Simulation summary

* low-cristobalite SiO2 (101) facet terminated by single silanols at 4.9/nm², N atom (in C6H18MoN3; bonded to 2 C and Mo; accepting an H bond from O; one of 3 alike) of the adsorbed product of the step O-H* + Mo(NMe2)4 → O-Mo(NMe2)3* + HNMe2, adsorbate coverage of 0.61 per nm²: PBEsol ΔSCF on r2SCAN+rVV10 geometries (remark: not checked against measurements; the product may have lower forms) N 1s ΔE_B vs. gas-phase Mo(NMe2)4 N bonded to 2 C and Mo 0.72 eV
* bare GaAs(110), N atom (bonded to 2 C, and to Ga of the surface) of intact adsorbed Sn(NMe2)4, coverage 0.74 per nm²: r2SCAN ΔSCF on r2SCAN+rVV10 geometries (remark: not checked against measurements; partly dissociated, with a bond stretched by over 18%) N 1s core-level shift relative to N bonded to 2 C and Sn in gas-phase Sn(NMe2)4 -0.34 eV, ΔBE_initial(N 1s) vs. N bonded to 2 C and Sn in Sn(NMe2)4(g) 1.68 eV, core-hole screening contribution to the nitrogen 1s shift relative to N bonded to 2 C and Sn in gaseous Sn(NMe2)4 -2.02 eV
* clean Ta(110), N atom (bonded to 2 C and Hf) of intact adsorbed HfCp(NMe2)3, adsorbate coverage of 0.81 per nm²: PBEsol ΔSCF on r2SCAN+rVV10 geometries (remark: not checked against measurements; partly dissociated, with a bond stretched by over 18%; the hole is probably overscreened in this small cell; a charge-transfer final state, so the main line may lie higher) core-level N 1s binding-energy shift (relative to N bonded to 2 C and Hf in gaseous HfCp(NMe2)3, a mean over 3 such atoms, after adding the adsorbate-free surface's work function) 0.21 eV
* Si3N4 on the polar planes of Al0.25Ga0.75N, N atom (bonded to 3 Si at 1.74 to 1.79 Å; 3.6 Å from the defect's centre; 3.6 Å into the amorphous Si3N4 from the interface at the metal face (0001) of Al0.25Ga0.75N) at an N vacancy (charge +1; 5.3 Å into the amorphous Si3N4 from the interface at the N face (000-1) of Al0.25Ga0.75N) in a stack: r2SCAN ΔSCF on HSE06 geometries (remark: atoms' shifts narrowly missed their lab check; one small model of the interface; includes a wider rearrangement of the stack; includes this model's interface dipole) N 1s BE shift (reference: mean line position inside defect-free Al0.25Ga0.75N) 0.05 eV
* monoclinic ZrO2 [P21/c], N on O's site next to Sr on Zr's site, charge -1, on the O site with 3 Zr at 2.05 to 2.16 Å, atom: N with 1 O at 1.53 Å, 3 Zr at 2.08 to 2.53 Å and 1 Sr at 2.68 Å, part of the defect: PBEsol ΔSCF on r2SCAN geometries (remark: such values missed their lab check) N 1s binding energy minus that of nitrogen substituting for oxygen in charge state -1 2.43 eV
* h-boron nitride, N_{B}–Al_{B} complex, at the measured lattice, charge 0, atom: N with 3 N at 1.42 to 1.50 Å, part of the defect: PBEsol ΔSCF on r2SCAN geometries (remark: such values missed their lab check) N 1s binding energy shift with respect to the pristine bulk 3.29 eV
* Si2N2O-covered Si(001), N atom (bonded to 3 Si at 1.69 to 1.79 Å; 4.5 Å from the defect's centre; 0.7 Å into the amorphous Si2N2O from the interface) at an N vacancy (charge -1; 3.2 Å into the amorphous Si2N2O from the interface) in a stack: HSE06 ΔSCF (remark: atoms' shifts narrowly missed their lab check; one small model of the interface) XPS binding-energy shift of N 1s from the same atom's defect-free value -0.33 eV
* bare C54-TiSi2(001), N atom (in C2H6N; bonded to 2 C, and to Ti of the surface) of reacted Ta(NMe2)5 (split into C8H24N4Ta (on Si and Ti) and C2H6N (on Ti)), coverage 0.64 per nm²: RPBE ΔSCF on r2SCAN+rVV10 geometries (remark: not checked against measurements; the thin slab distorts; the surface is metastable, as it has a lower form; other products may be lower) core-level N 1s binding-energy shift (relative to N bonded to 2 C and Ta in gaseous Ta(NMe2)5, a mean over 5 such atoms, after adding the adsorbate-free surface's work function) -1.52 eV
* bare Ag(111), N atom (in H3N2; bonded to 2 H and N, and to Ag of the surface) of the adsorbed product of the step N2H4 → NHNH2* + H* (N2H4 dissociates at a bond to H), coverage 0.87 per nm²: r2SCAN ΔSCF on r2SCAN+rVV10 geometries (remark: not checked against measurements; the product may have lower forms) vacuum-referenced N 1s binding-energy shift (work function of the adsorbate-free surface added) vs. gas-phase N2H4 (N bonded to 2 H and N) -1.65 eV, N 1s core-level shift in the initial-state approximation (referenced to N bonded to 2 H and N in gas-phase N2H4, with the pre-adsorption work function added) 1.69 eV, N 1s binding-energy shift due to final-state screening (relative to N with bonds to 2 H and N in N2H4 vapour, after adding the adsorbate-free surface's work function) -3.34 eV
* Si(100)-(2×1), with one OH and one H on each dimer, and every OH on the same side of the row, N atom (bonded to 2 C and Al; one of 2 alike) of intact adsorbed Al(NMe2)3, coverage 0.85 per nm²: PBEsol ΔSCF on r2SCAN+rVV10 geometries (remark: not checked against measurements; the surface is metastable, as it has a lower form; at best metastable, as a reacted form is lower) N 1s core-electron binding energy shift (ΔCEBE) from N bonded to 2 C and Al in an isolated Al(NMe2)3 molecule -1.74 eV
* SiO2 on the polar faces of Al0.25Ga0.75N, N atom (bonded to 1 Al at 1.87 Å and 3 Ga at 1.92 to 1.95 Å; 3.1 Å from the defect's centre; 3.9 Å into the Al0.25Ga0.75N from the interface at the metal face (0001) of Al0.25Ga0.75N) at a Ga dangling bond (backed by three N) with Si in place of the Ga (charge +1; spin moment 1 μB; 0.8 Å into the Al0.25Ga0.75N from the interface at the metal face (0001) of Al0.25Ga0.75N) in a stack: r2SCAN ΔSCF on HSE06 geometries (remark: atoms' shifts narrowly missed their lab check; one small model of the interface; the mean of any spin-split line) XPS binding-energy shift of N 1s from the same atom's defect-free value 0.48 eV
* uncovered, distorted (100) face of TaN in its cubic phase, N atom (bonded to H, C and N, and to Ta of the surface) of intact adsorbed benzotriazole, adsorbate coverage of 0.65 per nm²: RPBE ΔSCF on r2SCAN+rVV10 geometries (remark: not checked against measurements; the thin slab distorts; the surface is metastable, as it has a lower form; the slab is probably too thin, so it may be 0.4 eV off) core-level N 1s binding-energy shift (relative to N bonded to H, C and N in gaseous benzotriazole, after adding the adsorbate-free surface's work function) -2.89 eV
* fluorinated anatase TiO2(101), with 5.2 terminal F and 5.2 bridging F per nm², N atom (bonded to 2 C, and to Ti of the surface) of intact adsorbed pyridine, adsorbate coverage of 0.86 per nm²: PBEsol ΔSCF on r2SCAN+rVV10 geometries (remark: not checked against measurements) core-level N 1s binding-energy shift relative to N bonded to 2 C in gaseous pyridine 1.35 eV
* Si3N4 on the polar faces of GaN, N atom (bonded to 3 Si at 1.70 to 1.78 Å; 1.8 Å from the defect's centre; 3.7 Å into the amorphous Si3N4 from the interface at the N face (000-1) of GaN) at a Si dangling bond (backed by three N) (charge 0; spin moment 1 μB; 5.1 Å into the amorphous Si3N4 from the interface at the N face (000-1) of GaN) in a stack: r2SCAN ΔSCF on HSE06 geometries (remark: atoms' shifts narrowly missed their lab check; one small model of the interface; the mean of any spin-split line) XPS binding-energy shift of N 1s from the same atom's defect-free value -0.07 eV
* bare 4H-SiC(11-20), N atom (bonded to 2 C and Hf, and to Si of the surface; one of 3 alike) of intact adsorbed Hf(NMe2)4, adsorbate coverage of 0.93 per nm²: r2SCAN ΔSCF on r2SCAN+rVV10 geometries (remark: not checked against measurements; partly dissociated, with a bond stretched by over 18%) N 1s BE shift from N attached to 2 C and one Hf in TDMAHf vapor 2.09 eV, ΔBE_initial(N 1s) relative to N bound to 2 C and Hf in gas-phase TDMAHf 3.53 eV, core-hole screening contribution to the N 1s core-level shift with respect to N bound to 2 C and Hf in gas-phase TDMAH -1.44 eV
* β-silicon nitride, Au_{Si} defect, charge -3, atom: N with 2 Si at 1.62 Å and 1 Au at 2.46 Å, 2.5 Å from the defect: r2SCAN ΔSCF (remark: such values missed their lab check) nitrogen 1s core-electron binding energy minus its value at the same site in the defect-free lattice -3.70 eV, N 1s core-level binding energy shift relative to the average over N sites in the perfect crystal -4.00 eV, N 1s BE shift due to initial-state effects, relative to the same lattice site in the pristine bulk -3.43 eV, screening contribution to the N 1s binding-energy shift with respect to the corresponding site in the pristine crystal -0.27 eV
* amorphous Ta2O5 with 4.7 OH per nm², N atom (in C4H13N2OTi; bonded to 2 C and Ti) of the adsorbed product of the step O-Ti(NMe2)3* + H2O → O-Ti(NMe2)2(OH)* + HNMe2 (earlier: Ti(NMe2)4 binds at O-H and loses NMe2 as HNMe2), coverage 0.79 per nm²: PBEsol ΔSCF on r2SCAN+rVV10 geometries (remark: not checked against measurements; one small patch, and a learned potential made the glass; the surface is metastable, as it has a lower form; the product may have lower forms) ΔE_B(N 1s) relative to N bound to 2 C and Ti in TDMAT vapor 0.03 eV
* clean Ge(100)-p(2×2) with buckled dimers, N atom (bonded to H and 2 Si, and to Ge of the surface) of intact adsorbed SiMe3(NHSiMe3), adsorbate coverage of 0.78 per nm²: HSE06 ΔSCF on r2SCAN+rVV10 geometries (remark: not checked against measurements) N 1s core-level binding energy shift relative to N bonded to H and 2 Si in SiMe3(NHSiMe3) vapor 0.67 eV
* Si4O5N2 on Si(001), N atom (bonded to 3 Si at 1.69 to 1.75 Å; 4.0 Å from the defect's centre; 0.4 Å into the amorphous Si4O5N2 from the interface) at a regular Si-Si bond with added 2 H (charge 0; 1.0 Å into the Si from the interface) in a stack: PBEsol ΔSCF on HSE06 geometries (remark: atoms' shifts narrowly missed their lab check; one small model of the interface; a bond of the stack has broken) XPS binding-energy shift of N 1s from the same atom's defect-free value -0.02 eV, N 1s chemical shift due to initial-state effects, relative to the same atom in the defect-free system -0.03 eV, core-hole screening contribution to the N 1s shift with respect to the same atom in the absence of the defect 0.01 eV
* clean W(110), N atom (bonded to H and 2 C, and to W of the surface) of intact adsorbed HNMe2, adsorbate coverage of 0.88 per nm²: r2SCAN ΔSCF on r2SCAN+rVV10 geometries (remark: not checked against measurements) core-level N 1s binding-energy shift (relative to N bonded to H and 2 C in gaseous HNMe2, after adding the adsorbate-free surface's work function) 0.13 eV, initial-state part of the N 1s shift (relative to N bonded to H and 2 C in gaseous HNMe2, after adding the adsorbate-free surface's work function) 3.13 eV, final-state (screening) part of the N 1s shift (relative to N bonded to H and 2 C in gaseous HNMe2, after adding the adsorbate-free surface's work function) -3.00 eV
* clean β-Ga2O3(010) surface, N atom (bonded to 2 C and Hf, and to Ga of the surface; N-C 1.49 to 1.50 Å, N-Hf 2.22 Å, N-surface Ga 2.02 Å) of intact adsorbed Hf(NMe2)4, adsorbate coverage of 0.73 per nm²: HSE06 ΔSCF on r2SCAN+rVV10 geometries (remark: not checked against measurements; the surface is metastable, as it has a lower form; partly dissociated, with a bond stretched by over 18%; a bond of the surface opens) N 1s BE shift from N attached to 2 C and one Hf in TDMAHf vapor 1.94 eV
* bare InP(110), N atom (bonded to 2 C and Si) of intact adsorbed SiMe2(NMe2)2, coverage 0.68 per nm²: HSE06 ΔSCF on r2SCAN+rVV10 geometries (remark: not checked against measurements) N 1s photoemission peak shift on the binding-energy scale, taking N coordinated to 2 C and one Si in vapor-phase SiMe2(NMe2)2 as zero 0.04 eV
* wurtzite aluminum nitride [P63mc, No. 186], Ti_{Al}–Mg_{Al} complex, charge 0, atom: N with 1 Ti at 1.87 Å, 2 Al at 1.88 Å and 1 Mg at 2.07 Å, 1.9 Å from the defect: HSE06 ΔSCF on r2SCAN geometries (remark: such values missed their lab check) N 1s binding energy shift with respect to the pristine bulk -0.09 eV
* a-InGaZnO4 (6.9 OH/nm²), N atom (in C6H17HfN2O; bonded to 2 C and Hf, and to Ga of the surface) of the adsorbed product of the step O-Hf(NEtMe)3* + H2O → O-Hf(NEtMe)2(OH)* + HNEtMe (earlier: Hf(NEtMe)4 binds at O-H and loses NEtMe as HNEtMe), adsorbate coverage of 0.86 per nm²: HSE06 ΔSCF on r2SCAN+rVV10 geometries (remark: not checked against measurements; one small patch, and a learned potential made the glass; the surface is metastable, as it has a lower form; the product may have lower forms) N 1s binding energy shift vs. N bound to 2 C and Hf in gaseous TEMAH 0.18 eV